{"formula": "amorphous Al2O3 with 7.2 F atoms/nm²", "case": "surface Al atom (bonded to 4 O, and to F of the adsorbate; 3.0 Å below the adsorbate-free surface's top heavy atom) beside reacted HF (split into F (on Al) and H (on O)), areal coverage of 0.90 per square nanometer", "xc": "r2SCAN ΔSCF on r2SCAN+rVV10 geometries", "remark": "its lab check passed, but had no case like this; one small patch, and a learned potential made the glass; the surface is metastable, as it has a lower form; its calibration, in a metal, may not carry over; other products may be lower", "Al 2p3/2 BE (vs. E_vac of the adsorbate-free surface, one-point calibration to experiment) [eV]": 81.88}